Al₄P₂AsSb [R3m] by DFT-PBE -> speed of sound (shear waves, polycrystal) 3.491 km/s, Debye characteristic temperature from elastic data 402.1 K
InAl₂Bi₃ [P3m1] by DFT-PBEsol (remark: doubtful: the k-mesh, or the interpolation on it, may be too coarse) -> speed of sound (shear waves, polycrystal) 1.400 km/s, Debye characteristic temperature from elastic data 144.8 K
titanium nitride by DFT-PBEsol -> speed of sound (shear waves, polycrystal) 6.034 km/s, Debye characteristic temperature from elastic data 946.4 K [measured: transverse speed of sound 5.72 km/s (Brillouin scattering), Debye temperature 636 K (B1, calorimetric, computed per mole of metal atoms, not per mole of all atoms, low-temperature specific heat)]
CSi₃ [P3m1] by DFT (r2SCAN) -> speed of sound (shear waves, polycrystal) 5.250 km/s, Debye characteristic temperature from elastic data 707.5 K
tetragonal perovskite rubidium tantalate [P4mm] by DFT-PBE -> speed of sound (shear waves, polycrystal) 2.942 km/s, Debye characteristic temperature from elastic data 402.6 K
TaSiC₂ [P3m1], ordered P3m1 structure with 38% unlike-atom pairs by SevenNet-0 (machine-learned potential) -> speed of sound (shear waves, polycrystal) 2.995 km/s, Debye characteristic temperature from elastic data 435.2 K
ordered Sn₀.₅Ge₀.₅ [P-3m1] by WC -> speed of sound (shear waves, polycrystal) 2.018 km/s, Debye characteristic temperature from elastic data 217.5 K
gold by DFT (r2SCAN) -> speed of sound (shear waves, polycrystal) 1.021 km/s, Debye characteristic temperature from elastic data 133.1 K [measured: transverse speed of sound 1190 m/s (fcc), Debye temperature 165 K (low-temperature value)]
InGa₂Al₃P₆ [P31m] by DFT-PBE -> speed of sound (shear waves, polycrystal) 3.692 km/s, Debye characteristic temperature from elastic data 437.3 K
Ge [P43212] by PET-MAD-S 1.6 (machine-learned potential) -> speed of sound (shear waves, polycrystal) 2.701 km/s, Debye characteristic temperature from elastic data 322.6 K [measured: Ge (Fd-3m): transverse speed of sound 3.26 km/s, Debye temperature 374 K]
scandium aluminate [R32], ordered R3 structure with 29% unlike-atom pairs by SevenNet-0 (machine-learned potential) -> speed of sound (shear waves, polycrystal) 4.768 km/s, Debye characteristic temperature from elastic data 729.2 K [measured: ScAlO3 (Pnma): transverse speed of sound 4.86 km/s (polycrystal, bulk density 4.15 g/cm3)]
ordered PbS₀.₅Se₀.₅ [Fd-3m] by PET-MAD-S 1.6 (machine-learned potential) -> speed of sound (shear waves, polycrystal) 1.780 km/s, Debye characteristic temperature from elastic data 194.6 K
3C-SiC [F-43m] by PET-OMat-S (machine-learned potential) -> speed of sound (shear waves, polycrystal) 7.640 km/s, Debye characteristic temperature from elastic data 1143 K [measured: Debye temperature 1200 K (3C, quoted as acoustic-phonon Debye temperature, approximate); SiC (phase not stated): transverse speed of sound 7.3 km/s]
zincblende indium nitride by PBEsol+D3 -> speed of sound (shear waves, polycrystal) 2.689 km/s, Debye characteristic temperature from elastic data 362.7 K [measured: InN (wurtzite, P63mc): Debye temperature 660 K (calorimetric, calorimetry)]
2H-aluminum phosphide by DFT-PBE -> speed of sound (shear waves, polycrystal) 4.449 km/s, Debye characteristic temperature from elastic data 535.3 K [measured: AlP (F-43m): Debye temperature 687 K (300 K)]
CSi₇ [Pm] by GFN1-xTB (tight binding) -> speed of sound (shear waves, polycrystal) 4.719 km/s, Debye characteristic temperature from elastic data 586.5 K
Ge₂Si [C2/m] by DFT-PBE -> speed of sound (shear waves, polycrystal) 3.480 km/s, Debye characteristic temperature from elastic data 404.3 K
ScGaO3 [R32], R32 order with 12% unlike pairs by MACE-MPA-0 (machine-learned potential) -> speed of sound (shear waves, polycrystal) 3.935 km/s, Debye characteristic temperature from elastic data 589.9 K
HfWSiGe [Pmmm] by DFT-PBE -> speed of sound (shear waves, polycrystal) 2.456 km/s, Debye characteristic temperature from elastic data 320.6 K
KC [Immm] by DFT (LDA) -> speed of sound (shear waves, polycrystal) 2.212 km/s, Debye characteristic temperature from elastic data 256.7 K
In₂AuSb₃ [Cc] by PET-OMat-S (machine-learned potential) -> speed of sound (shear waves, polycrystal) 0.776 km/s, Debye characteristic temperature from elastic data 81.12 K
hcp magnesium [P6₃/mmc] by DFT (LDA) -> speed of sound (shear waves, polycrystal) 3.530 km/s, Debye characteristic temperature from elastic data 420.2 K [measured: transverse speed of sound 3.1 km/s (293 K), Debye temperature 320 K (calorimetric, from Cv measurements)]
TiSn₂SiO₈ [P-1] by DFT-PBEsol -> speed of sound (shear waves, polycrystal) 4.425 km/s, Debye characteristic temperature from elastic data 668.6 K
ordered Cd₀.₇₅Zn₀.₂₅Se [Pc] by Stillinger-Weber (force field) -> speed of sound (shear waves, polycrystal) 2.354 km/s, Debye characteristic temperature from elastic data 261.9 K
Ca2GeO4 [Pbam] by DFT-PBE -> speed of sound (shear waves, polycrystal) 4.084 km/s, Debye characteristic temperature from elastic data 586.9 K
Cd₃MgS₂Se₂ [Cmm2] by DFT-PBEsol -> speed of sound (shear waves, polycrystal) 1.861 km/s, Debye characteristic temperature from elastic data 211.2 K
GaAlPSb [Pmm2] by DFT-PBE -> speed of sound (shear waves, polycrystal) 2.980 km/s, Debye characteristic temperature from elastic data 335.8 K
LiAgH₂ [Pmn2₁] by DFT (LDA) -> speed of sound (shear waves, polycrystal) 2.261 km/s, Debye characteristic temperature from elastic data 354.0 K
Ga₂AlPAs₂ [I-4m2] by DFT-PBE -> speed of sound (shear waves, polycrystal) 3.201 km/s, Debye characteristic temperature from elastic data 373.1 K
CuAu-type In₀.₅Ga₀.₅As by MACE-MPA-0 (machine-learned potential) -> speed of sound (shear waves, polycrystal) 2.179 km/s, Debye characteristic temperature from elastic data 242.4 K
Cs2BiSbO4 [C2], C2 order with 33% unlike pairs by MACE-MPA-0+D3(BJ) (machine-learned potential) -> speed of sound (shear waves, polycrystal) 1.452 km/s, Debye characteristic temperature from elastic data 167.7 K
R8 Si [R-3] by DFT (LDA) -> speed of sound (shear waves, polycrystal) 5.003 km/s, Debye characteristic temperature from elastic data 633.0 K [measured: Si (3-layer polytype, Fd-3m): Debye temperature 625 K (calorimetric, fitted where Cm = half of 3R); Si (Fd-3m): transverse speed of sound 5.84 km/s (approximate, anisotropic)]